First-principles data

Within RPBE//rev-vdW-DF2, Mo((CH3)3CN)2(N(CH3)2)2* → Mo((CH3)3CN)(N(CH3)2)2* + (CH3)3CN* on Mo(321) with 5.4 CH3/nm² preadsorbed (slab cell with a surface area of 1.67 nm²) (remark: the barrier may be far too high, as the path may not begin at the reactant's lowest pose; the layer rearranges into a higher form than its reference, and a lower one may exist; the search may have missed a lower arrangement of the layer; no saddle was found on the path; the clean surface's value is doubtful) is found to have a highest energy along the proposed pathway minus the clean-surface value, both relative to the gas phase of 4.99 eV.

gaseous PCl5 (name: phosphorus pentachloride) was studied in G0W0@ωB97X-D3(BJ)//ωB97X-D3(BJ) (remark: not checked against measurements), where its binding energy of occupied level 10 counted down from the HOMO, degenerate levels counted once equals 20.3 eV, its binding energy of occupied level 11 counted down from the HOMO, degenerate levels counted once equals 24.8 eV, its binding energy of occupied level 12 counted down from the HOMO, degenerate levels counted once equals 25.5 eV, its binding energy of occupied level 13 counted down from the HOMO, degenerate levels counted once equals 26.6 eV and its binding energy of occupied level 14 counted down from the HOMO, degenerate levels counted once equals 28.8 eV.

Within r2SCAN+rVV10 on rev-vdW-DF2 geometries, an ordered monolayer of the amine C18H39N (R-NH2 → RNH2*, R = octadecyl) on clean α-Al2O3(1-102) surface (molecules packed at 4.11 per nm², 1 to a cell) (remark: this kind of calculation missed its lab check; such changes were mostly too negative) is found to have a work function shift relative to the uncoated surface, from the vacuum potential step in the absence of band bending of -2.17 eV.

The F_{O}–Al_{Si} pair in sinoite (Si2N2O) (charge -1, spin 1/2, about C1 symmetry, nucleus: Al with 3 N at 1.83 to 1.87 Å and 1 F at 1.84 Å, part of the defect, 2.86 Å from the atom with the most spin) was studied in HSE06 (remark: this charge is never the stable one; the isotropic part lacks core polarization), where its aluminum-27 A-tensor principal value closest to zero equals 49.8 MHz, its intermediate-magnitude principal value of the ²⁷Al hyperfine tensor equals 50.8 MHz and its principal ²⁷Al hyperfine coupling of largest magnitude equals 74.3 MHz.

amorphous indium zinc oxide (In:Zn = 2:1 in atomic ratio) with interstitial chlorine (E_F = E_CBM, μ = ½E(Cl2)) was studied in HSE06 (relaxed in HSE06) (remark: a learned potential made the glass; not checked against measurements), where its standard deviation of the site-dependent formation energy for the charge state q = -1 equals 0.26 eV.

Within DD-r2SCAN, N on O's site next to N on O's site in cubic Y2O3 (space group Ia-3) (in its lowest form at each charge) (remark: depends on the cell's size; not checked against measurements) is found to have an Ω_rel for q = +4 with E_F at the valence-band maximum of 14.6 Å3, a relaxation volume in charge state +4 with the Fermi level at the conduction band minimum of 33.3 Å3, a minimum dE_f/dε over defect orientations for biaxial tensile strain in the (001) plane, q = +4, E_F at the VBM of -202 meV/%, a biaxial strain coefficient of the defect formation energy ((001) plane, tensile positive), highest value over all orientations, charge state +4, Fermi energy at the valence-band edge of -102 meV/%, a minimum ∂E_form/∂ε over orientations, uniaxial tension along [110] with lateral relaxation, charge state +4, Fermi level at E_v of -120 meV/% and a max ∂E_form/∂ε for [110] uniaxial stress, tension positive, maximum taken over orientations, charge state q = +4, ε_F = VBM of 4 meV/%.

The Mn_{Ga}–Cd_{Ga} pair in GaN (charge -1, spin 2, about Cs symmetry, nucleus: N with 1 Mn at 1.87 Å, 2 Ga at 1.90 Å and 1 Cd at 2.22 Å, 1.87 Å from the atom with the most spin) was studied in r2SCAN on HSE06 geometries (remark: in a test radical the isotropic part was over 25% off the all-electron value), where its ¹⁴N Fermi contact hyperfine constant equals -0.15 MHz and its axial part b of the ¹⁴N hyperfine interaction (A∥ = a_iso + 2b) equals -1.76 MHz.

Within r2SCAN molecular dynamics, a recoiling O atom in InGaZnO4 (layered, Ga/Zn-ordered structure, axes b < a < c, bonded to 3 In and 1 Zn, 182-atom cell at 0 K, kicked along [0.54 -0.85 1], 38° from pointing at a bonded neighbour, on a line that passes 0.7 Å from the O atom 4.7 Å ahead) (remark: may be off, as a trajectory didn't conserve energy well) is found to have a max. PKA displacement (E_PKA = 18.8 eV) of 3.91 Å.

An O atom (bonded to 4 Zn; 1.80 Å from the defect) at interstitial H (charge -1; as a hydroxyl; nearest metals Zn at 2.2 Å, Zn at 2.2 Å, Zn at 2.6 Å, In at 2.7 Å and In at 2.9 Å) in amorphous InZnO_x (In/Zn = 1/2) was studied in HSE06 on r2SCAN geometries (remark: such values missed their lab check; a learned potential made the glass; it may ionize in a larger cell; metals trap two of the electrons, and in HSE06 such forms are almost never as stable as charge +1; the sign means little, as η is near 1), where its NQCC C_Q for ¹⁷O equals -3.12 MHz.

Within HISS, the point defect C_{O} in HfO2 (space group Pca2_1, orthorhombic) (O site in a shell of 4 Hf, mean radius 2.18 Å, charge states +6 and +5 with net moments of 0 μB and 1 μB respectively, the +6 state being metastable) (remark: it has rearranged away from the named sites; one charge is never the lowest (negative U); an unsure charge correction; other motions may carry the capture; a lower structure may be missing; such barriers missed their lab check, and real ones can be far lower) is found to have a Marcus activation energy for electron capture by the defect in charge state +6 of 0.55 eV.

Within r2SCAN molecular dynamics, one impact of a neutral 75 eV Ar atom on bare Ru(0001) (incident along the normal, aimed at a point 0.1 Å from the middle of the widest gap between the top atoms, on a line that passes 1.46 Å from Ru at the top and 1.58 Å from Ru at the top, slab at 0 K, depths below the host's highest atom, negative above it) (remark: one trajectory, not a mean) is found to have an E_k(slab) after 0.7 fs of 0.00 eV, an E_k(slab) after 4.1 fs of 0.00 eV, an E_k(slab) after 7.5 fs of 0.00 eV, an E_k(slab) after 10.9 fs of 0.00 eV, an E_k(slab) after 14.4 fs of 0.03 eV and an E_k(slab) after 18.2 fs of 0.73 eV.

Ce_Zn-doped Zn2SnO4 (P4122) at 3.12% Zn-site occupancy, 7.7×10²⁰ cm⁻³ (neutral dopant in a periodic supercell, site coordinated by 4 O, undoped r2SCAN lattice parameters, without SOC) was studied in TASK on r2SCAN geometries (remark: the same calculation in HSE06 missed its lab check; the relaxation didn't fully converge), where its electron optical mass equals 0.424 m0 and its intraband plasma frequency equals 1.58 eV.

The band of the rock of SnH3 bonded to Ge (2 modes per cell) at the reacting site after the step SnH4(g) → SnH3* + H* (at neighbouring atoms of two dimers in one row (bare Ge and bare Ge)) on clean, 2×1-reconstructed (001) face of silicon (2.4 nm² per periodic cell) was studied in PBEsol (remark: not checked against measurements; the product may have lower forms), where its integrated IR absorption intensity per cell, polarised along the surface normal equals 0.5 km/mol.

Within r2SCAN, an O atom (bonded to 2 In and 1 Ga; 2.87 Å from the defect) at an O vacancy (charge +2; the missing O was bonded to 1 In, 2 Ga and 1 Zn; nearest metals Zn at 2.2 Å, Ga at 2.3 Å, Ga at 2.3 Å, In at 2.5 Å and Ga at 3.3 Å) in amorphous In-Ga-Zn-O (In:Ga:Zn = 2:3:1) (remark: such values missed their lab check; a learned potential made the glass; includes a lasting rearrangement of the glass) is found to have a NQCC C_Q for ¹⁷O of 4.48 MHz and a quadrupole asymmetry parameter η of 0.49.

An O atom (bonded to 3 Ga at 1.80 to 1.96 Å) in non-crystalline Ga2O3 (pristine, quenched model 6) was studied in LAK on r2SCAN geometries (remark: such values missed their lab check; a learned potential made the glass), where its NQCC C_Q for ¹⁷O equals 4.38 MHz.

near-interface C_O plus H in an a-SiO2/a-InGaZnO4 stack (6.7 Å deep in a-InGaZnO4, measured from interface 2) was studied in TASK (remark: one site in one model; a metastable level in HSE06; the glass itself may hold the carrier; the passivant doesn't stay bonded at the defect; a nearby site is lower; a lower state of another sort isn't counted; includes a wider rearrangement of the stack; an unsure charge correction; its depth differs with its charge; the same calculation in HSE06 missed its lab check), where its ε(+7/+5) − E_VBM, a-InGaZnO4 equals 1.91 eV.

Within binary-encounter-Bethe (BEB) theory on G0W0 levels//ωB97X-D3(BJ), gaseous Ru(iPrCp) (name: (isopropylcyclopentadienyl)ruthenium) (remark: not checked against measurements) is found to have a peak electron-impact TICS of 30.8 Å² and an electron energy E_max at peak ionization cross section of 68 eV.

The Sn_{In}–C_{As} pair in CuAu-type InGaAs2 (In and Ga in alternate (001) planes (the real alloy is mostly random), charge 0, Cs symmetry, local vibrational mode: the 2nd highest of 3) was studied in HSE06 at r2SCAN's lattice, where its harmonic vibrational frequency (64-site supercell, single k-point) equals 538 cm^-1.

Within rev-vdW-DF2, Si/Ti-terminated TiSi(210) with one Ti atom 3.1 Å below the surface replaced by Nb (cell axes ordered b < c < a) (remark: this method missed its lab check on pure metals) is found to have a Nb_Ti defect formation energy with chemical potentials from solid Nb and solid Ti of 0.18 eV and a solute segregation energy (zero at the corresponding site 5.1 Å deep, negative where this site is more stable) of -0.09 eV.

a monolayer of SnS-type PbSnTe2 whose upper sublayer holds Sn and Te and whose lower sublayer holds Pb and Te (in a form that is relaxed from a start with the two planes slid opposite ways, and the metals close together between the chalcogens, on the polar form's lattice) was studied in r2SCAN+rVV10 (remark: not checked against measurements), where its ΔE vs. the polar structure equals 318.57 meV per 4-atom cell.

Within rev-vdW-DF2//r2SCAN+rVV10, the reaction N2H4(g) → NH2* + NH2* (dissociative adsorption; NH2 goes to the In adatom and NH2 to the N rest atom) at an adatom and the nearest rest atom (bare In and bare N) on 2×2 In adatom structure of clean InN(000-1) (in-plane supercell area 1.30 nm²) (remark: not checked against measurements) is found to have an adsorption energy before reaction (negative if bound) of -1.30 eV and a product energy referenced to the separated reactants of -2.13 eV.

a shorted KNbO3 FeCAP (P4mm phase, (001) orientation) with LaO-terminated LaNiO3(001) on both sides (17 cation planes thick, ending in NbO2, cubic perovskite LaNiO3 strained to fit the film, started as one domain, polarity named as it started) was studied in PBEsol with a finer k-mesh on r2SCAN+rVV10 geometries (remark: the same calculation in HSE06 missed its lab check; the film split into two opposed domains, so its polarization and field are only means; sensitive to the k-mesh; carriers spilled into the film in r2SCAN+rVV10, so barriers and fields reflect a pinned band edge, not the interface; rough, as the potential in the film isn't linear), where its electron Schottky barrier height with polarization pointing away from the interface equals -0.24 eV, its φ_Bn at the interface where P points from the film into the electrode equals -0.37 eV, its E_F − E_V at the interface that the polarisation points away from equals 1.78 eV and its hole Schottky barrier height with polarization pointing toward the interface equals 1.90 eV.

Within HSE06 + a hydrogenic model with r2SCAN's band mass, the point defect Ag_{i} in GaSb (remark: an unsure finite-size correction; a lower state may be missing; spin-orbit coupling matters here, and is left out; less sure for a partly filled d or f shell; this method missed its lab check) is found to have a (0/+) charge transition level above the VBM of 0.88 eV and a (0/+) charge transition level below the CBM of 0.00 eV.

Within ωB97M-V/C-PCM//B3LYP-D4, Si(CH3)(OH)2–OSiH3 + HF2⁻(aq) (Si–O cleavage, low-k SiCOH cluster model) (no further explicit waters, etchant at 1 mol/L, associative path) (remark: this method missed its lab check; with so few waters the separated reactants lie too high, so the etchant seems too reactive) is found to have a complexation free energy at 25 °C (reactant complex minus separated reactants) of -4.8 kJ/mol, a ΔG_TS1 relative to the sum of the isolated reactants (Si–F bond making, T = 25 °C) of 40.9 kJ/mol, a Gibbs free energy change for forming the intermediate adduct from the separated reactants at 25 °C of 29.4 kJ/mol, a Gibbs energy at 25 °C of the second transition state, where the silicon–oxygen bond breaks, referenced to infinitely separated reactants of 40.1 kJ/mol and a Gibbs free energy of the product complex relative to the separated reactants at 25 °C of 2.1 kJ/mol.